Simulation summary

formula, space group, case, functional, remark, result
amorphous SiO₂ with 4.1 OH/nm², -, "H2O adsorbed on a full inhibitor layer of HCOOH (bound by HCOOH + OH* → CHO2* + H2O; 4.1 per nm²), lateral cell area: 1.45 nm²", ωB97M-V//r²SCAN+rVV10, r2SCAN+rVV10 missed its lab check on layers' densities and losses; one patch of a glass that a learned potential made; the reference surface relaxed to a lower form; the slab has a lower form, "energy of molecular adsorption, with negative values meaning bound -0.54 eV"
diamond cubic elemental silicon, "Fd3̄m, no. 227", "defect pair of a Zn substitutional and a Ge substitutional (Zn_Si–Ge_Si), charge +1, spin 3/2, about C3v symmetry, nucleus: Ge with 3 Si at 2.39 Å and 1 Zn at 2.49 Å, part of the defect, 2.49 Å from the atom with the most spin", hybrid DFT (HSE06), the ground state is unsure; probably depends on the cell's size; sensitive to the k-mesh; the isotropic part lacks core polarization, isotropic hyperfine coupling A_iso of the ⁷³Ge nucleus -6.86 MHz; uniaxial part (A∥ − A_iso)/2 of the Ge-73 hyperfine tensor -4.82 MHz
Ti at the Σ3(112)[11̄0] symmetric tilt GB in fcc Al, -, "on Al sites, solute coverage 2.56 atoms/nm²", PBEsol + Landauer transport, the same calculation in r2SCAN missed its lab check on pure metals' clean boundaries; the solute changed the boundary's structure; may not be converged, segregation-induced change in GB specific resistance 0.279 fΩ m²; resistance-area product 0.574 fΩ m²; average electron reflection coefficient 46.2 %; Landauer conductance divided by cross-sectional area 0.8045 ×10¹⁵ S/m²
hexagonal germanium(IV) oxide, -, "diffusion of interstitial Li, path: the lowest for long-range travel along one line, charge +1", DFT (r2SCAN), not checked against measurements, "lowest principal value of the elastic dipole difference, saddle point minus orientation-averaged ground state (positive = expansive) -1.2 eV; middle principal value of the elastic dipole difference between the transition state and the orientational average of the ground state, positive for expansion -1.0 eV; largest eigenvalue of ΔP_ij = P_ij(saddle) − ⟨P_ij(ground state)⟩ averaged over orientations (positive for lattice expansion) 2.4 eV"